Formula & Symmetry & Functional & Result \\
\hline
tetragonal CuSb3Zr2 & P-4m2, no. 115 & r²SCAN & D(E_F) with spin-orbit interaction 0.48 per eV per atom \\
tetragonal Mg5PbPd & P4/mmm, no. 123 & r²SCAN & D(E_F) with spin-orbit interaction 0.25 per eV per atom \\
Zr6AlSn2 & P-62m & r²SCAN & D(E_F) with spin-orbit interaction 0.71 per eV per atom \\
tetragonal AgHf2Zn2 & P4/mbm, no. 127 & r²SCAN & D(E_F) with spin-orbit interaction 0.52 per eV per atom \\
tetragonal IrMg4Pd3 & P4/mmm, no. 123 & r²SCAN & D(E_F) with spin-orbit interaction 0.28 per eV per atom \\
cubic InO6PtSr2 & Fm-3m, no. 225 & r²SCAN & D(E_F) with spin-orbit interaction 0.39 per eV per atom \\
Y3RhIr2Ga2Sn & Amm2 & r²SCAN & D(E_F) with spin-orbit interaction 0.57 per eV per atom \\
Hf2FeRh & P4/mmm & r²SCAN & D(E_F) with spin-orbit interaction 0.52 per eV per atom; cohesive energy including spin-orbit coupling 6.02 eV/atom \\
tetragonal PdPtRhTa & I-4m2, no. 119 & r²SCAN & D(E_F) with spin-orbit interaction 0.55 per eV per atom \\
monoclinic AuFe2Pd8 & C2/m, no. 12 & r²SCAN & D(E_F) with spin-orbit interaction 0.61 per eV per atom \\
monoclinic Mn2Pt8Ta & C2/m, no. 12 & r²SCAN & D(E_F) with spin-orbit interaction 0.67 per eV per atom; cohesive energy including spin-orbit coupling 5.57 eV/atom \\
orthorhombic NbTaZn & Cmme, no. 67 & r²SCAN & D(E_F) with spin-orbit interaction 0.79 per eV per atom; cohesive energy including spin-orbit coupling 5.14 eV/atom \\
orthorhombic NbRu6Ta5 & Immm, no. 71 & r²SCAN & D(E_F) with spin-orbit interaction 0.64 per eV per atom; cohesive energy including spin-orbit coupling 7.13 eV/atom \\
cubic Au6Ba12Zn & Im-3, no. 204 & r²SCAN & D(E_F) with spin-orbit interaction 0.92 per eV per atom \\
cubic Cu4HfPd & F-43m, no. 216 & r²SCAN & D(E_F) with spin-orbit interaction 0.36 per eV per atom \\
monoclinic Fe4Ni5Pt & C2/m, no. 12 & r²SCAN & D(E_F) with spin-orbit interaction 0.59 per eV per atom; cohesive energy including spin-orbit coupling 4.79 eV/atom \\
rhombohedral La5Te8Y3 & R-3m, no. 166 & r2SCAN+rVV10 & D(E_F) with spin-orbit interaction 0.62 per eV per atom \\
orthorhombic NiRh2Ta2 & Cmc2_1, no. 36 & r²SCAN & D(E_F) with spin-orbit interaction 0.44 per eV per atom; cohesive energy including spin-orbit coupling 6.46 eV/atom \\
rhombohedral HfMn9W2 & R-3m, no. 166 & r²SCAN & D(E_F) with spin-orbit interaction 0.86 per eV per atom; cohesive energy including spin-orbit coupling 4.07 eV/atom \\
Cu14AuSn & Amm2 & r²SCAN & D(E_F) with spin-orbit interaction 0.33 per eV per atom \\
orthorhombic MgPtSr2 & Cmcm, no. 63 & r²SCAN & D(E_F) with spin-orbit interaction 0.65 per eV per atom \\
YAgAu6 & C2/m & r²SCAN & D(E_F) with spin-orbit interaction 0.35 per eV per atom \\
hexagonal B2CaLaPd2Pt6 & P6/mmm, no. 191 & r²SCAN & D(E_F) with spin-orbit interaction 0.34 per eV per atom \\
hexagonal La5SeSn3 & P6_3/mcm, no. 193 & r²SCAN & D(E_F) with spin-orbit interaction 0.47 per eV per atom \\
Ti2WRh & P4/mmm & r²SCAN & D(E_F) with spin-orbit interaction 0.58 per eV per atom; cohesive energy including spin-orbit coupling 6.01 eV/atom \\
Ca2Y3Pt4 & P21/c & r²SCAN & D(E_F) with spin-orbit interaction 0.54 per eV per atom; cohesive energy including spin-orbit coupling 5.22 eV/atom \\
tetragonal Ca5Pt2Sn & I4/mcm, no. 140 & r²SCAN & D(E_F) with spin-orbit interaction 0.50 per eV per atom \\
orthorhombic Co5FePt12 & Cmmm, no. 65 & r²SCAN & D(E_F) with spin-orbit interaction 0.59 per eV per atom; cohesive energy including spin-orbit coupling 5.14 eV/atom \\
cubic N8TaTi7 & Fm-3m, no. 225 & r²SCAN & D(E_F) with spin-orbit interaction 0.39 per eV per atom; cohesive energy including spin-orbit coupling 6.74 eV/atom \\
orthorhombic HfNTi2 & Cmmm, no. 65 & r²SCAN & D(E_F) with spin-orbit interaction 0.39 per eV per atom; cohesive energy including spin-orbit coupling 6.14 eV/atom \\
monoclinic C9La7Os4 & C2/m, no. 12 & r²SCAN & D(E_F) with spin-orbit interaction 0.33 per eV per atom; cohesive energy including spin-orbit coupling 6.73 eV/atom \\
hexagonal Hf5SSn3 & P6_3/mcm, no. 193 & r²SCAN & D(E_F) with spin-orbit interaction 0.32 per eV per atom \\